{"compound": "PdReSe2Te2", "space_group": "Pm", "method": "rev-vdW-DF2", "formation energy per atom [eV per atom]": -0.07}